Computed values

Crystal, System, Functional, Remark, Bader charge of the reacting O atom at the transition state [e], Bader charge of the reacting H atom at the transition state [e], Bader charge of the reacting Fe atom at the transition state [e]
amorphous SiO2 surface with an OH density of 4.1 nm⁻², "reaction O-H* + O-Fe(C5H5)* → (O)2Fe* + CpH (later ligand exchange; following O-H* + FeCp2 → O-Fe(C5H5)* + CpH; the grafted Fe is bonded to one O and one OH of the surface), periodic surface cell, 1.45 nm²", r2SCAN+rVV10, a structure isn't fully relaxed; one patch of a glass that a learned potential made, -1.42, 0.26, 1.16